Calculated properties

Zn2Ba4PNAs2 in Pm, #6, (001) in-plane biaxial strain of -0.5% by BLYP+D3(BJ) => effective mass of electrons 0.33 m₀